* gallium mononitride, platinum on the gallium site (Pt_Ga), charge -1, spin 1, about C3v symmetry, nucleus: Ga with 4 N at 1.90 to 1.96 Å, 3.42 Å from the atom with the most spin, mean of 3 alike: DFT-HSE06 (remark: the isotropic part lacks core polarization) gallium-69 hyperfine parameter along the principal axis of weakest coupling -14.4 MHz, ⁶⁹Ga principal hyperfine coupling constant (second largest in magnitude) -16.0 MHz, ⁶⁹Ga A-tensor eigenvalue of largest magnitude -16.3 MHz